First-principles data

formula & case & functional & remark & shortest edge of the pseudocubic cell [Å] & middle edge of the pseudocubic cell [Å] & longest edge of the pseudocubic cell [Å] \\
\hline
Er-substituted m-phase HfO2 (P21/c) with an Er cation fraction of 18.8% and a compensating O-vacancy fraction of 4.69% & zero external stress, random alloy modelled by one Hf26Er6O61 SQS & r²SCAN & not checked against measurements & 5.183 & 5.205 & 5.331 \\
Hf0.5Zr0.5O2 in space group Pca2₁ (No. 29) & film constrained in plane to the (111) net of the polar phase, biaxially strained by 0%, own lowest-energy orientation, alloy modeled by one Hf16Zr16O64 SQS & r²SCAN+rVV10 & not checked against measurements & 5.041 & 5.063 & 5.249 \\
Si-doped monoclinic ZrO2 (P21/c, 12.5% of cation sites) with the dopants successively filling adjacent cation planes perpendicular to the a axis of the polar phase & relaxed lattice, Zr28Si4O64 simulation cell & r²SCAN & not checked against measurements & 5.112 & 5.160 & 5.328 \\
monoclinic (P21/c) ZrO2 with Al on 12.5% of the cation sites and compensating vacancies on 3.12% of the O sites, with the dopants filling adjacent cation planes in turn, normal to the polar phase's b axis & stress-free, Zr28Al4O62 cell & r²SCAN+rVV10 & not checked against measurements; the monoclinic phase is strongly distorted & 5.116 & 5.139 & 5.324 \\
tetragonal P42/nmc Hf0.5Zr0.5O2 with La and Ta substituting 6.25% and 6.25% of the cations, respectively & film constrained in plane to the (001) net of the polar phase, biaxially strained by -2%, own lowest-energy orientation, alloy modeled by one Hf14Zr14La2Ta2O64 SQS & DFT-LDA & not checked against measurements & 4.934 & 5.112 & 5.149 \\
non-polar orthorhombic HfO2 (space group Pbcn) doped with 37.5 cat.% Ti & zero external stress, random alloy modelled by one Hf20Ti12O64 SQS & r²SCAN & not checked against measurements & 4.782 & 5.092 & 5.661 \\
monoclinic P21/c ZrO2 doped with 6.25% Si on the cation sites & film constrained in plane to the (001) net of the polar phase, biaxially strained by -3%, own lowest-energy orientation, alloy modeled by one Zr30Si2O64 SQS & GGA-PBEsol & not checked against measurements & 4.887 & 5.131 & 5.395 \\
m-phase ZrO2 with P21/c symmetry & polar-phase (011) in-plane lattice, ε∥ = +3%, this phase in its lowest-energy epitaxial orientation & DFT-LDA & not checked against measurements & 4.892 & 5.018 & 5.370 \\
Ba-substituted m-phase Hf0.5Zr0.5O2 (P21/c) with a Ba cation fraction of 9.38% and a compensating O-vacancy fraction of 4.69% & zero external stress, random alloy modelled by one Zr15Hf14Ba3O61 SQS & DFT-LDA & not checked against measurements & 5.113 & 5.218 & 5.257 \\
Ce-substituted Pbca ZrO2 (antipolar orthorhombic), Ce/(all cations) = 6.25% & film constrained in plane to the (111) net of the polar phase, biaxially strained by -1%, own lowest-energy orientation, alloy modeled by one Zr30Ce2O64 SQS & r²SCAN & not checked against measurements & 5.066 & 5.105 & 5.270 \\
antipolar orthorhombic (Pbca) HfO2 with In on 6.25% of the cation sites and Ta on 6.25% of the cation sites & stress-free, one quasi-random Hf28In2Ta2O64 cell & GGA-PBEsol & not checked against measurements & 4.989 & 5.047 & 5.215 \\
non-polar orthorhombic HfO2 (space group Pbcn) doped with 3.12 cat.% Ce & zero external stress, random alloy modelled by one Hf31CeO64 SQS & DFT-LDA & - & 4.905 & 5.153 & 5.635 \\
Yb-doped tetragonal (P42/nmc) ZrO2 with Yb on 6.25% of cation sites and compensating vacancies on 1.56% of O sites & zero external stress, random alloy modelled by one Zr30Yb2O63 SQS & r²SCAN+rVV10 & not checked against measurements & 5.093 & 5.098 & 5.178 \\
Cd-doped tetragonal (P42/nmc) Hf0.5Zr0.5O2 with Cd on 3.12% of cation sites and compensating vacancies on 1.56% of O sites & zero external stress, random alloy modelled by one Zr16Hf15CdO63 SQS & HSE & not checked against measurements & 5.077 & 5.078 & 5.191 \\
non-polar orthorhombic (Pbcn) HfO2 with In on 12.5% of the cation sites and Nb on 12.5% of the cation sites & stress-free, one quasi-random Hf24In4Nb4O64 cell & DFT-LDA & not checked against measurements & 4.867 & 5.142 & 5.655 \\
Y-substituted m-phase Hf0.5Zr0.5O2 (P21/c) with an Y cation fraction of 6.25% and a compensating O-vacancy fraction of 1.56% & film constrained in plane to the (001) net of the polar phase, biaxially strained by +1%, own lowest-energy orientation, alloy modeled by one Hf15Zr15Y2O63 SQS & r²SCAN & not checked against measurements & 5.117 & 5.285 & 5.331 \\